Simulation summary

Cd3 In2 Pt3 (Pmm2, no. 25) (on the lattice of Pt3Cd3Ge2) was studied in PBEsol, where its average nearest-neighbor distance ⟨d$_{NN}$⟩ equals 2.710 Å and its average first-shell bond length around the In site equals 2.782 Å.

SrMoO2S (P4/mmm) was studied in PBEsol, where its average volume per atom equals 15 Å^3/atom.

Pb2 S1 Se1 (Amm2, no. 38) was studied in rev-vdW-DF2 (remark: without LO-TO splitting), where its top zone-centre optical mode equals 199 cm-1.

Within HSE06, zinc-blende CuCl (F-43m) (+1% uniaxial strain along [001]) is found to have a calculated VBM–CBM gap of 2.4 eV. Experiment gives unstrained CuCl (F-43m) a band gap of 3.35 eV.

A sheet of GeSnS4 was studied in PBEsol, where its E$_{vac}$ − E$_{CBM}$ equals 5.5 eV.

Within PBEsol, Co2 Mn1 P2 W1 (Pmn2$_1$, no. 31) is found to have an E$_f$ of -0.6 eV per atom.

Within AM05, N6 Nb1 Ta4 V1 (P-6, no. 174) is found to have a density of electronic states g(E) within roughly 0.4 eV on either side of the Fermi level of 0.205 states/eV per atom.

Within PBEsol, Co1 Ni2 Pd3 Si3 (I-4m2, no. 119) is found to have an E$_f$ of -0.2 eV per atom.

Within revPBE, Al2Cu (P-3m1) (remark: without LO-TO splitting) is found to have a top zone-centre optical mode of 344 cm-1.

Within PBE, a two-dimensional (2D) nanosheet of InSe (indium(II) selenide) is found to have a cell length a of 4.085 Å, an average nearest-neighbor distance ⟨d$_{NN}$⟩ of 2.682 Å and a thickness d from the bottommost to the topmost atom of 5.380 Å.

Ga8 P7 Sb1 (Cm, no. 8) (+4.5% uniaxial strain along [010]) was studied in PET-OMat-S (machine-learned potential), where its elastic strain energy equals 14.09 meV/atom and its uniaxial stress σ (positive in tension) equals 4.492 GPa.

Mo1 Ni1 Si1 (P-62m, no. 189) (at 3 GPa) was studied in BLYP, where its density of electronic states g(E) within roughly 0.2 eV on either side of the Fermi level equals 1.015 states/eV per atom.